{"formula": "H₄MnO₂BrCl", "sg": "No. 8", "case": "+0.5% uniaxial strain along [010]", "xc": "r2SCAN", "remark": "doubtful", "harmonic mean of the directional hole effective masses [m₀]": 1.858}